First-principles data

## RuCp2 adsorbed on amorphous SiO2 with 4.1 F per nm², molecularly adsorbed at 0.69 per nm²
r2SCAN+rVV10 results
remark: one small patch, and a learned potential made the glass; the surface is metastable, as it has a lower form
slab deformation energy: 0.01 eV
adsorbate distortion energy: 0.01 eV
ΔE_int of the deformed adsorbate and slab: -0.62 eV
adsorption energy contribution from nonlocal vdW correlation: -0.48 eV

## benzaldehyde adsorbed on hydroxylated monoclinic HfO2(-111), with 2.3 terminal OH and 2.3 bridging OH per nm², molecularly adsorbed at 0.76 per nm²
r2SCAN+rVV10 results
slab deformation energy: 0.25 eV
adsorbate distortion energy: 0.06 eV
ΔE_int of the deformed adsorbate and slab: -1.78 eV
adsorption energy contribution from nonlocal vdW correlation: -0.49 eV

## SiMe3Cl adsorbed on bare monoclinic ZrO2(-111), molecularly adsorbed at 0.75 per nm²
r2SCAN+rVV10 results
remark: at best metastable, as a reacted form is lower in r2SCAN+rVV10
slab deformation energy: 0.13 eV
adsorbate distortion energy: 0.06 eV
ΔE_int of the deformed adsorbate and slab: -1.03 eV
adsorption energy contribution from nonlocal vdW correlation: -0.41 eV

## SnMe(NMe2)3 adsorbed on bare Cu(111), coverage 0.67 per nm², intact
r2SCAN+rVV10 results
remark: at best metastable, as a reacted form is lower in r2SCAN+rVV10
slab deformation energy: 0.42 eV
adsorbate distortion energy: 2.44 eV
ΔE_int of the deformed adsorbate and slab: -5.38 eV
adsorption energy contribution from nonlocal vdW correlation: -1.11 eV

## H2Se on OH/H-terminated Si(100)-(2×1), one of each per dimer, with the OH groups all on one side of the dimer row, molecularly adsorbed at 0.85 per nm²
r2SCAN+rVV10 results
slab deformation energy: 0.06 eV
adsorbate distortion energy: 0.00 eV
ΔE_int of the deformed adsorbate and slab: -0.45 eV
adsorption energy contribution from nonlocal vdW correlation: -0.12 eV
change in vibrational zero-point energy (ZPE) due to adsorption: 0.05 eV
highest-frequency harmonic mode of the adsorbate: 2418 cm⁻¹

## H2 on clean anatase TiO2(101), molecularly adsorbed at 0.86 per nm²
r2SCAN+rVV10 results
slab deformation energy: 0.01 eV
adsorbate distortion energy: 0.00 eV
ΔE_int of the deformed adsorbate and slab: -0.17 eV
adsorption energy contribution from nonlocal vdW correlation: -0.05 eV
change in vibrational zero-point energy (ZPE) due to adsorption: 0.09 eV
highest-frequency harmonic mode of the adsorbate: 4319 cm⁻¹

## SiF4 adsorbed on amorphous Al2O3 with 7.2 F per nm², coverage 0.90 per nm², intact
r2SCAN+rVV10 results
remark: one small patch, and a learned potential made the glass; the surface is metastable, as it has a lower form; at best metastable, as a reacted form is lower in r2SCAN+rVV10; a bond of the surface opens
slab deformation energy: 6.55 eV
adsorbate distortion energy: 5.38 eV
ΔE_int of the deformed adsorbate and slab: -13.05 eV
adsorption energy contribution from nonlocal vdW correlation: -0.26 eV
change in vibrational zero-point energy (ZPE) due to adsorption: 0.05 eV
highest-frequency harmonic mode of the adsorbate: 1138 cm⁻¹

## TiI4/Ge(100)-p(2×2), clean surface with buckled dimers, molecularly adsorbed at 0.78 per nm²
r2SCAN+rVV10 results
remark: the gap nearly closes, so it's sensitive to the cell and method
slab deformation energy: 0.75 eV
adsorbate distortion energy: 1.55 eV
ΔE_int of the deformed adsorbate and slab: -4.35 eV
adsorption energy contribution from nonlocal vdW correlation: -0.59 eV
change in vibrational zero-point energy (ZPE) due to adsorption: 0.00 eV
highest-frequency harmonic mode of the adsorbate: 310 cm⁻¹